{"formula": "Ba3Zn2As4", "sg": "C2/m", "xc": "PBE", "heat of formation [eV per atom]": -0.85}
{"formula": "Al3 B1 P3 Sb1", "sg": "P3m1", "xc": "PBE", "remark": "doubtful: it includes the strain energy of another functional's geometry", "heat of formation [eV per atom]": -0.12}
{"formula": "Al8 C5", "sg": "R-3m", "xc": "PBEsol", "heat of formation [eV per atom]": 0.18}
{"formula": "Ca1 Hg5", "sg": "P6/mmm", "xc": "PBEsol", "heat of formation [eV per atom]": -0.19}
{"formula": "Ta5WC2N4", "sg": "Cm", "xc": "r²SCAN", "remark": "doubtful: it includes the strain energy of another functional's geometry", "heat of formation [eV per atom]": -0.98}
{"formula": "Ca1 Mn2 O5 Sr1", "sg": "Pmmm", "xc": "PBE", "remark": "doubtful: it includes the strain energy of another functional's geometry", "heat of formation [eV per atom]": -2.26}
{"formula": "ScGaAlN3", "sg": "P3m1", "xc": "PBE", "heat of formation [eV per atom]": -0.97}
{"formula": "Pt1 S1 Se1", "sg": "Cm", "case": "Cm ordering", "xc": "PET-OMat-S (machine-learned potential)", "remark": "doubtful: it includes the strain energy of another functional's geometry", "heat of formation [eV per atom]": -0.35}
{"formula": "O2 Sn1 Zn1", "sg": "P4mm", "xc": "LDA", "heat of formation [eV per atom]": -1.25}
{"formula": "Ge9 Ni1 Pr1 Rh1", "sg": "C2/c", "xc": "PBE", "heat of formation [eV per atom]": -0.14}
{"formula": "Pb2 W1", "sg": "P6_222", "xc": "PET-MAD-S 1.6 (machine-learned potential)", "heat of formation [eV per atom]": 1.10}
{"formula": "lithium aluminate", "sg": "P6_3/mmc", "xc": "MACE-MPA-0 (machine-learned potential)", "heat of formation [eV per atom]": -2.62, "expt.": "LiAlO2 (phase not stated): formation enthalpy -1190 kJ/mol (298 K)"}